Simulation summary

Q: What does ωB97X-D3(BJ) give for gaseous Si(NH2)(OMe)⁺ (doublet, cation of: amido(methoxo)silicon)?
A: The vibrational zero-point energy is 1.885 eV.

Q: What does ωB97X-D3(BJ) give for gaseous NbFCl⁻ (triplet, anion of: chlorofluoroniobium) (remark: a ground state's spin is unsure)?
A: The vibrational zero-point energy is 0.064 eV.

Task: estimate the ωB97X-D3(BJ) result for gaseous LiI (name: lithium iodide).
Answer: vibrational zero-point energy 0.033 eV and harmonic vibrational frequency 528 1/cm

Q: What does ωB97X-D3(BJ) give for gaseous PEt2 (name: diethylphosphorus)?
A: The vibrational zero-point energy is 3.597 eV.

Q: What does ωB97X-D3(BJ) give for gaseous SiMe(NH2)2 (name: diamido(methyl)silicon)?
A: The vibrational zero-point energy is 2.417 eV.

Task: estimate the ωB97X-D3(BJ) result for gaseous MgEt(OH)⁻ (doublet, anion of: ethyl(hydroxo)magnesium).
Answer: vibrational zero-point energy 2.043 eV

Q: What does ωB97X-D3(BJ) give for gaseous SFCl (name: chlorofluorosulfur)?
A: The vibrational zero-point energy is 0.104 eV.

Task: estimate the ωB97X-D3(BJ) result for gaseous IrH(PF3)3⁺ (doublet, cation of: hydridotris(trifluorophosphine)iridium).
Answer: vibrational zero-point energy 1.140 eV

Q: What does ωB97X-D3(BJ) give for gaseous MoFCl4 (name: tetrachlorofluoromolybdenum)?
A: The vibrational zero-point energy is 0.218 eV, the lowest harmonic vibrational wavenumber is 68 1/cm and the highest harmonic vibrational frequency is 733 1/cm.

Q: What does ωB97X-D3(BJ) give for gaseous P(tBu)Cl2⁺ (doublet, cation of: (tert-butyl)dichlorophosphine)?
A: The vibrational zero-point energy is 3.450 eV.

Q: What does ωB97X-D3(BJ) give for gaseous Hf(MeCp)(NMe2)⁺ (doublet, rearranged, cation of: (dimethylamido)(methylcyclopentadienyl)hafnium)?
A: The vibrational zero-point energy is 5.315 eV.

Task: estimate the ωB97X-D3(BJ) result for gaseous Rh(acac)(C2H4) (name: (acetylacetonato)(ethylene)rhodium).
Answer: vibrational zero-point energy 4.582 eV